Simulation summary

Formula & System & Theory & Remark & Result \\
\hline
bilayer As$_2$SO$_6$ & - & r2SCAN+rVV10 & this method failed a lab check: normal stiffness & interfacial normal stiffness 83.6 GPa/nm \\
Fd-3m C(111) on R-3m GeSb2Te4(0001) & - & r2SCAN+rVV10 & - & shortest interatomic distance across the interface 2.45 Å \\
largely disordered BePt/amorphous ZrO$_2$ & - & DFT-r2SCAN & a learned potential made the glass; this method failed its lab check & eWF 4.248 eV \\
AlN (10-10) covered by BaPd (010) & - & r2SCAN+rVV10 & this method failed a lab check: work of separation & work of separation (WoS) 1.18 J m⁻² \\
Ibam SiS2(100) on R-3m AgScO2(0001) & - & r2SCAN+rVV10 & - & work of separation (WoS) 0.51 J m⁻²; shortest interatomic distance across the interface 2.36 Å; interface dipole -0.31 eV \\
Sn substituting for Si at the CoSi$_2$(110)/Si(110) interface & 1.59×10¹⁴ atoms/cm² & DFT-r2SCAN & an idealized interface; this method failed its lab check & Schottky barrier height for electrons, φ$_{Bn}$ 0.29 eV; p-type Schottky barrier height 0.49 eV \\
Nb$_3$Pb contact to c-BN (001) & - & r2SCAN with HSE06 band edges & this method failed its lab check & Schottky barrier to the conduction band 3.46 eV; Schottky barrier to the valence band 2.32 eV \\
Pm-3m ZrRh3(111) on C2/c Ta2O5(100) & - & r2SCAN+rVV10 with HSE06 band edges & this method failed a lab check: a barrier's change between two metals on one substrate & Schottky barrier to the conduction band 1.01 eV; Schottky barrier to the valence band 3.68 eV \\
ZnSTe (Te fraction 0.8125)/HgZnSe (Hg fraction 0.4375) heterojunction, (001) orientation, at the in-plane lattice constant of InP & - & HSE06 + spin-orbit coupling & - & CBO (Hg$_{0.4375}$Zn$_{0.5625}$Se − ZnS$_{0.1875}$Te$_{0.8125}$) -1.390 eV; VBO (ZnS$_{0.1875}$Te$_{0.8125}$ − Hg$_{0.4375}$Zn$_{0.5625}$Se) 0.507 eV; calculated energy gap of ZnS$_{0.1875}$Te$_{0.8125}$ 1.869 eV; calculated energy gap of Hg$_{0.4375}$Zn$_{0.5625}$Se 0.986 eV \\
Zn in place of Ga at the interface of InAs on GaSb(001) & 1.33×10¹⁴ per cm² & DFT-HSE06 & - & E$_{seg}$ (relative to bulk GaSb) -0.04 eV \\
MgO (100)/PbS (100) heterostructure & - & r2SCAN+rVV10 with HSE06 band edges & - & VBO (MgO − PbS) -1.81 eV \\
Tl contact to 3C-SiC (110) & - & DFT-r2SCAN & - & areal energy density of the interface 2.56 J m⁻² \\
Ir on BP(001) & - & DFT-r2SCAN & - & areal energy density of the interface 1.03 J m⁻² \\
Cmc21 SrBi2Ta2O9(100) on Pm-3m LaAlO3(110) & - & r2SCAN+rVV10 with HSE06 band edges & - & VBO (SrBi$_2$Ta$_2$O$_9$ − LaAlO$_3$) 0.40 eV; CBO (SrBi$_2$Ta$_2$O$_9$ − LaAlO$_3$) -0.73 eV \\
Cu$_3$VSe$_4$ (110) covered by AlB$_2$ (0001) & - & r2SCAN+rVV10 & - & shortest interatomic distance across the interface 2.10 Å; interface dipole 0.36 eV \\
ZrW$_2$ contact to 4H-SiC (000-1) & - & r2SCAN with HSE06 band edges & this method failed its lab check & Schottky barrier to the conduction band 1.51 eV; Schottky barrier to the valence band 1.63 eV \\
NiPt/amorphous HfO$_2$ & - & r2SCAN with HSE06 band edges & a learned potential made the glass; doubtful & Schottky barrier to the valence band 3.054 eV \\
YPtSb (110) covered by RuAl$_2$ (111) & - & r2SCAN+rVV10 & - & work of separation (WoS) 2.05 J m⁻²; shortest interatomic distance across the interface 2.38 Å; interface dipole 0.56 eV \\
crystalline Mo3AlN4 on amorphous ZrO2 with 2 O/nm² between them & - & DFT-r2SCAN & a learned potential made the glass & work function of the metal surface exposed by separating the interface 4.936 eV; work of adhesion W$_{ad}$ for rigid separation 4.043 J m⁻² \\
InP/In$_{0.6875}$Ga$_{0.3125}$As$_{0.5625}$P$_{0.4375}$ heterojunction, (001) orientation, at the in-plane lattice constant of InP & - & HSE06 + spin-orbit coupling & - & CBO (In$_{0.6875}$Ga$_{0.3125}$As$_{0.5625}$P$_{0.4375}$ − InP) -0.201 eV; VBO (InP − In$_{0.6875}$Ga$_{0.3125}$As$_{0.5625}$P$_{0.4375}$) -0.299 eV; calculated energy gap of InP 1.384 eV; calculated energy gap of In$_{0.6875}$Ga$_{0.3125}$As$_{0.5625}$P$_{0.4375}$ 0.884 eV \\
hexagonal Si$_3$N$_4$ (0001) covered by Al (111) & - & r2SCAN+rVV10 & - & shortest interatomic distance across the interface 1.90 Å; interface dipole -0.62 eV \\
Ni$_3$Sn$_4$ contact to AlN (0001) & - & DFT-r2SCAN & - & areal energy density of the interface 2.05 J m⁻² \\
I4/mcm CuAl2(110) on C2/c Nb2O5(100) & - & r2SCAN+rVV10 with HSE06 band edges & this method failed a lab check: a barrier's change between two metals on one substrate & Schottky barrier to the conduction band 0.32 eV; Schottky barrier to the valence band 3.79 eV \\
TiOs contact to Ge (110) & - & DFT-r2SCAN & - & areal energy density of the interface 1.08 J m⁻² \\